First-principles data

trigonal InLaSi2 (P-3m1), (11-20) plane strained biaxially by -3% / r²SCAN+SOC / volume: 23.0 Å³/atom
tetragonal CoLuPO (P4/nmm), (001) plane strained biaxially by +1.5% / HSE06 hybrid DFT / calculated band gap: 0.00 eV
hexagonal SrBa3 (P-6m2) / SevenNet-0 (machine-learned potential) (remark: without LO-TO splitting) / highest zone-center phonon frequency: 71 cm-1
Mg3BN3 (P63/mmc), -1.5% biaxial strain in the (0001) plane / PET-MAD-S 1.6 (machine-learned potential) (remark: without LO-TO splitting) / highest zone-center phonon frequency: 1803 cm-1
monoclinic Sn2AlAg3Sr6 (C2), uniaxially strained by +2% along [001], zero transverse strain / SevenNet-0 (machine-learned potential) (remark: without LO-TO splitting) / highest zone-center phonon frequency: 213 cm-1
hexagonal CuCNSe (P63mc) / r2SCAN meta-GGA (remark: doubtful) / mean electron effective mass: 0.54 m_e
tetragonal Ga2AuLa3 (P4/mmm) / optPBE-vdW / formation energy: -0.67 eV/atom
tetragonal AlNaS2 (I-42d) / r2SCAN meta-GGA / calculated band gap: 4.36 eV
cubic lithium tetraselenophosphate (P-43m) / r2SCAN meta-GGA / mean electron effective mass: 0.72 m_e
W2Nb2CN3 (Amm2), on the lattice of Ta2Nb2CN3 / DFT (PBEsol) / density of states within about 0.2 eV of the Fermi level: 0.278 states/eV per atom
trigonal Mg2CaAsP (P3m1), m/n superlattice, m = 1, n = 1 / PET-MAD-S 1.6 (machine-learned potential) / elastic Debye temperature: 447.9 K
orthorhombic Al2ScN3 (Imm2) / HSE06 hybrid DFT / calculated smallest direct gap: 3.770 eV
Sr2Ag2AsPO8 (Amm2), +2% uniaxial strain along [010], other dimensions held / r2SCAN meta-GGA / static dielectric constant: 10.2
tetragonal Ca4ClF3At4 (I-42m) / mBEEF / mean electron effective mass: 0.32 m_e
Na2MgSnBr6 (R3) / rev-vdW-DF2 (remark: doubtful: it includes the strain energy of another functional's geometry) / formation energy: -1.52 eV/atom
orthorhombic Ta4CN3 (Pmm2) / PBEsol+SOC / density of states within about 0.2 eV of the Fermi level: 0.400 states/eV per atom
rhombohedral HgNa2Rb2As2 (R-3m) / DFT-LDA / elastic constant C11: 29.36 GPa / elastic constant C12: 11.04 GPa / elastic constant C13: 13.81 GPa / elastic constant C33: 53.16 GPa / elastic constant C44: -0.26 GPa
orthorhombic MoTaNb2 (Cmm2) / DFT (PBEsol) / density of states within about 0.2 eV of the Fermi level: 1.013 states/eV per atom / mean Fermi velocity: 4.977 10⁵ m/s / shear modulus (Hill average): 58.03 GPa / Young's modulus (Hill average): 159.1 GPa / Drude plasma energy (mean over directions): 7.578 eV / resistivity times mean free path, ρλ (mean over directions): 5.757 10⁻¹⁶ Ω m²
rhombohedral YCsS2 (R-3m) / DFT (PBEsol) / lowest optical phonon at the zone centre (negative if imaginary): 63.38 cm⁻¹ / mean electronic relative permittivity: 5.226 / long-wavelength refractive index (mean over directions): 2.286 / birefringence (extraordinary less ordinary index): -0.151
tetragonal AuSr2O4 (I4/mmm), same cell size and shape as Sr2CuO4 / MACE-MPA-0 (machine-learned potential) / lowest optical phonon at the zone centre (negative if imaginary): 32.44 cm⁻¹
Ge2Si (P3m1), -1.5% biaxial strain in the (0001) plane / QSGW / calculated smallest direct gap: 1.881 eV
orthorhombic SnRhIrMn (Pmmm) / r2SCAN meta-GGA (remark: not the ground state) / net magnetic moment: 1.19 μB/atom
corundum diiridium trioxide / r²SCAN+D3(BJ)-ATM / hole mass (harmonic mean over directions): 4.732 m_e
orthorhombic AlGaHf (Pmma) / DFT (PBEsol) (remark: without LO-TO splitting) / highest zone-center phonon frequency: 426 cm-1
hexagonal Au2Nb (P6/mmm), external pressure of 12 GPa / vdW-DF-cx / calculated band gap: 0.00 eV
Pt3AuAl8 (Pm-3m) / PET-MAD-S 1.6 (machine-learned potential) / transverse speed of sound in a polycrystal: 2.072 km/s / elastic Debye temperature: 268.1 K
antiperovskite Sr3NSb, (001) plane strained biaxially by -1% / r2SCAN meta-GGA / density: 4.800 g/cm³ / mean distance to the nearest neighbour: 2.792 Å / shortest distance from Sb to its first shell of neighbours: 3.636 Å / longest distance from Sb to its first shell of neighbours: 3.662 Å / strain normal to the (001) plane: 0.388 %
trigonal Al2Co2Si (P-3m1), [0001] axis strained uniaxially by +1% / DFT (PBEsol) / volume: 12.7 Å³/atom
AsSb3Se4Te2 (R3m) / MVS / calculated band gap: 0.59 eV
hexagonal AlRu7 (P-6m2) / r2SCAN meta-GGA / resistivity from phonons at 300 K (in the basal plane): 10.13 μΩ cm / resistivity from phonons at 300 K (along c): 27.68 μΩ cm / electron-phonon coupling constant λ: 0.473 / electrons' mean free path at 300 K: 7.130 nm
rhombohedral PbSrNa2Cl6 (R3), +1.12% shear deformation between [11-20] and [1-100] / DFT (PBEsol) / lowest optical phonon at the zone centre (negative if imaginary): 60.27 cm⁻¹ / mean electronic relative permittivity: 3.062 / long-wavelength refractive index (mean over directions): 1.750
monoclinic PtHf2S4Se2 (C2/m) / r2SCAN meta-GGA (remark: doubtful) / mean electron effective mass: 0.40 m_e